{"compound": "hexagonal CaAuAs", "space_group": "P6̄m2", "method": "PBEsol", "density of states N(E) averaged over approximately E_F ± 0.2 eV [states/eV per atom]": 0.293, "average v_F [10⁵ m/s]": 4.609, "relative energy E_rel (reference: P63mc structure) [meV/atom]": 37.58}
{"compound": "tetragonal TaGeAs", "space_group": "I4mm", "method": "TM", "density of states N(E) averaged over approximately E_F ± 0.2 eV [states/eV per atom]": 0.412, "average v_F [10⁵ m/s]": 7.140}
{"compound": "tetragonal TaAgAl", "space_group": "I4mm", "system": "using the TaPtAl cell parameters", "method": "HSE06", "density of states N(E) averaged over approximately E_F ± 0.2 eV [states/eV per atom]": 0.351, "average v_F [10⁵ m/s]": 5.575}
{"compound": "AgScO2", "space_group": "R-3m", "method": "AM05+U", "density of states N(E) averaged over approximately E_F ± 0.2 eV [states/eV per atom]": 0.921, "average v_F [10⁵ m/s]": 1.825}